Computed values

When the (100) surface of LaZn3Si in I4mm (8.3 Å film) is calculated with vdW-DF2 (remark: doubtful: it includes the strain energy of another functional's geometry), the specific surface energy is 1.04 J/m². We ran HSE06 on the (101) surface of La2Y4Sn3O2 in I4/mmm (13.7 Å film) (remark: doubtful: it includes the strain energy of another functional's geometry) and found that its specific surface energy is 0.97 J/m². We ran HSE06 on a neutral tellurium vacancy (site 2 of 6) in a sheet of Ga₂InTe₃ (36-atom cell) (remark: doubtful) and found that its ionization potential is 5.45 eV. When Si substituting for Al (site 2 of 2) in InGaAlSb3 in P3m1 (25% Si) is calculated with HSE06 (remark: doubtful: the moment doesn't fit the electron count, so bands are partly filled on this k-mesh), the calculated energy gap between occupied and unoccupied states is 0.000 eV, the net spin magnetic moment per cell is 0.778 Bohr magnetons and the maximum site-projected spin moment is 0.156 Bohr magnetons. We ran HSE06 on AlGaBaTe₄(100) in P4/nbm, #125 (12.6 Å film) and found that its specific surface energy is 0.18 J/m². We ran vdW-DF3-opt1 on a substitutional manganese impurity at the nickel site in GaNiRuV in I4̄m2, #119 (1 in 8) and found that its DOS near E_F (about ±0.4 eV) is 0.745 states/eV per atom. We ran PET-OMAD-S (machine-learned potential) on BiSc₄SbS₂ in C2/c, #15 and found that its V/N is 21.4 Å³/atom. We ran r2SCAN+D3(BJ)-ATM on a neutral Ga vacancy in MgScGa in P63/mmc (36-atom cell, from the pure elements) and found that its energy of formation is 2.56 eV.